the aqueous reaction Si(OH)2(CH3)(NHSiH3) + HF → SiF(OH)2(CH3) + SiH3(NH2) (undissociated molecules at 1 mol/L in pure water, no explicit solvent) was studied in ωB97M-V/SMD//B3LYP-D4 (remark: checked against only a few measurements; the continuum hydrates HF too weakly), where its reaction free energy at 25 °C equals -77.1 kJ/mol and its ΔE_rxn (electronic) equals -72.3 kJ/mol.
the transformation of CH3COOH + Si(OH)3(OSiH3) into Si(OH)3(OC(O)(CH3)) + SiH3(OH) with H2O as the solvent (solutes in molecular (undissociated) form, 1 M in pure water, implicit solvation only) was studied in LC-ωPBE-D3(BJ)/SMD//B3LYP-D4 (remark: checked against only a few measurements), where its reaction free energy at 25 °C equals 30.6 kJ/mol.
the aqueous reaction Si(OH)2(OSiH3)(CH(CH3)2) + H2O → Si(OH)3(CH(CH3)2) + SiH3(OH) (undissociated molecules at 1 mol/L in pure water, no explicit solvent) was studied in ωB97M-V/C-PCM//B3LYP-D4 (remark: checked against only a few measurements), where its reaction free energy at 25 °C equals 7.9 kJ/mol.
Within DLPNO-CCSD(T)/CBS//B3LYP-D4 plus ωB97M-V/SMD solvation, the conversion of HCl and Si(OH)2(GeH3)2 to SiCl(OH)2(GeH3) and GeH4 in an aqueous medium (solutes in molecular (undissociated) form, 1 M in pure water, implicit solvation only) (remark: checked against only a few measurements) is found to have a reaction free energy at 25 °C of -100.9 kJ/mol.
the aqueous reaction HF + SiH(OH)(SiH3)2 → SiHF(OH)(SiH3) + SiH4 (undissociated molecules at 1 mol/L in pure water, no explicit solvent) was studied in PBE0-D3(BJ)/SMD//B3LYP-D4 (remark: checked against only a few measurements; the continuum hydrates HF too weakly), where its reaction free energy at 25 °C equals -120.4 kJ/mol.
Within ωB97M-V/C-PCM//B3LYP-D4, the solution-phase reaction Sn(OH)2(CH3)(OSn(OH)2(CH3)) + CH3COOH = Sn(OH)2(CH3)(OC(O)(CH3)) + Sn(OH)3(CH3) (as written, in water) (solutes in molecular (undissociated) form, 1 M in pure water, implicit solvation only) (remark: checked against only a few measurements) is found to have a reaction free energy at 25 °C of -13.6 kJ/mol.
Within LC-ωPBE-D3(BJ)/SMD//B3LYP-D4, the conversion of HF and Si(NH2)(NHSiH3)3 to SiF(NHSiH3)3 and NH3 in an aqueous medium (solutes in molecular (undissociated) form, 1 M in pure water, implicit solvation only) (remark: checked against only a few measurements; the continuum hydrates HF too weakly) is found to have a reaction free energy at 25 °C of -86.3 kJ/mol.
the aqueous reaction H3PO4 + Zn(OH)(OSn(OH)3)(H2O)2 → Sn(OH)3(OP(O)(OH)2) + Zn(OH)2(H2O)2 (solutes in molecular (undissociated) form, 1 M in pure water, implicit solvation only) was studied in DLPNO-CCSD(T)/CBS//B3LYP-D4 plus ωB97M-V/SMD solvation (remark: checked against only a few measurements), where its reaction free energy at 25 °C equals -5.1 kJ/mol.
Within r2SCAN-D4/SMD//B3LYP-D4, the conversion of H2O2 and GeHF3 to H2O and GeF3(OH) in an aqueous medium (solutes in molecular (undissociated) form, 1 M in pure water, implicit solvation only) (remark: checked against only a few measurements) is found to have a reaction free energy at 25 °C of -350.1 kJ/mol.
the aqueous reaction HF + Ti(OH)2(OOH)(NHTi(OH)3) → TiF(OH)2(OOH) + Ti(OH)3(NH2) (undissociated molecules at 1 mol/L in pure water, no explicit solvent) was studied in ωB97M-V/C-PCM//B3LYP-D4 (remark: checked against only a few measurements), where its reaction free energy at 25 °C equals -94.2 kJ/mol.
the conversion of H3PO4 and Si(OH)3(OBF2) to P(O)(OH)2(OBF2) and Si(OH)4 in an aqueous medium (solutes in molecular (undissociated) form, 1 M in pure water, implicit solvation only) was studied in r2SCAN-D4/SMD//B3LYP-D4 (remark: checked against only a few measurements), where its reaction free energy at 25 °C equals 18.2 kJ/mol.
Within ωB97M-V/C-PCM//B3LYP-D4, the conversion of H2O2 and In(OH)2(NH2)(H2O) to In(OH)2(ONH2)(H2O) and H2O in an aqueous medium (solutes in molecular (undissociated) form, 1 M in pure water, implicit solvation only) (remark: checked against only a few measurements) is found to have a reaction free energy at 25 °C of -75.5 kJ/mol.
Within ωB97M-V/SMD//B3LYP-D4, the aqueous reaction HCl + Sn(OH)3(OIn(OH)2(H2O)) → In(OH)3(H2O) + SnCl(OH)3 (undissociated molecules at 1 mol/L in pure water, no explicit solvent) (remark: checked against only a few measurements) is found to have a reaction free energy at 25 °C of -55.6 kJ/mol and a ΔE_rxn (electronic) of -38.4 kJ/mol.
Within LC-ωPBE-D3(BJ)/SMD//B3LYP-D4, the aqueous reaction H2O + SiH(SiH3)3 → SiH(OH)(SiH3)2 + SiH4 (undissociated molecules at 1 mol/L in pure water, no explicit solvent) (remark: checked against only a few measurements) is found to have a reaction free energy at 25 °C of -45.9 kJ/mol.
the aqueous reaction H2O2 + [Si(OH)3(OGa(OH)3)]⁻ → [Ga(OH)3(OOH)]⁻ + Si(OH)4 (solutes in molecular (undissociated) form, 1 M in pure water, implicit solvation only) was studied in PBE0-D3(BJ)/SMD//B3LYP-D4 (remark: checked against only a few measurements), where its reaction free energy at 25 °C equals 24.1 kJ/mol.
Within r2SCAN-D4/SMD//B3LYP-D4, the conversion of CH3C(O)OOH and GeHF2(GeH3) to CH3COOH and GeHF2(OGeH3) in an aqueous medium (solutes in molecular (undissociated) form, 1 M in pure water, implicit solvation only) (remark: checked against only a few measurements) is found to have a reaction free energy at 25 °C of -356.4 kJ/mol.
Within LC-ωPBE-D3(BJ)/SMD//B3LYP-D4, HF + Ti(OH)3(OHf(OH)3) → HfF(OH)3 + Ti(OH)4 (in water) (solutes in molecular (undissociated) form, 1 M in pure water, implicit solvation only) (remark: checked against only a few measurements; the continuum hydrates HF too weakly) is found to have a reaction free energy at 25 °C of -43.0 kJ/mol.
the step SiF3(Si(SiH3)3) + H2O → SiF3(OH) + SiH(SiH3)3 in aqueous medium (solutes in molecular (undissociated) form, 1 M in pure water, implicit solvation only) was studied in ωB97M-V/C-PCM//B3LYP-D4 (remark: checked against only a few measurements), where its reaction free energy at 25 °C equals -111.1 kJ/mol.
Within LC-ωPBE-D3(BJ)/SMD//B3LYP-D4, the conversion of HF and Te(GeH3)(GeH2OH) to TeH(GeH3) and GeH2F(OH) in an aqueous medium (solutes in molecular (undissociated) form, 1 M in pure water, implicit solvation only) (remark: checked against only a few measurements; the continuum hydrates HF too weakly) is found to have a reaction free energy at 25 °C of -10.7 kJ/mol.
the formation of Si(NH2)2(OSiH3)(OP(O)(OH)2) and SiH3(NH2) from Si(NH2)2(OSiH3)(NHSiH3) and H3PO4 in water (solutes in molecular (undissociated) form, 1 M in pure water, implicit solvation only) was studied in ωB97M-V/C-PCM//B3LYP-D4 (remark: checked against only a few measurements), where its reaction free energy at 25 °C equals -49.7 kJ/mol.
the conversion of H2O and GeCl3(OGeH3) to GeH3(OH) and GeCl3(OH) in an aqueous medium (solutes in molecular (undissociated) form, 1 M in pure water, implicit solvation only) was studied in PBE0-D3(BJ)/SMD//B3LYP-D4 (remark: checked against only a few measurements), where its reaction free energy at 25 °C equals 3.7 kJ/mol.
the conversion of HF and SiF(NH2)3 to NH3 and SiF2(NH2)2 in an aqueous medium (solutes in molecular (undissociated) form, 1 M in pure water, implicit solvation only) was studied in LC-ωPBE-D3(BJ)/SMD//B3LYP-D4 (remark: checked against only a few measurements; the continuum hydrates HF too weakly), where its reaction free energy at 25 °C equals -81.0 kJ/mol.
Within DLPNO-CCSD(T)/CBS//B3LYP-D4 plus ωB97M-V/SMD solvation, the aqueous reaction SiF2(SiH3)2 + S(O)2(OH)(OOH) → SiF2(SiH3)(OSiH3) + H2SO4 (undissociated molecules at 1 mol/L in pure water, no explicit solvent) (remark: checked against only a few measurements) is found to have a reaction free energy at 25 °C of -580.6 kJ/mol.
the conversion of H2O2 and SiH2(OH)(SiH2F) to H2O and SiH2(OH)(OSiH2F) in an aqueous medium (solutes in molecular (undissociated) form, 1 M in pure water, implicit solvation only) was studied in LC-ωPBE-D3(BJ)/SMD//B3LYP-D4 (remark: checked against only a few measurements), where its reaction free energy at 25 °C equals -558.0 kJ/mol.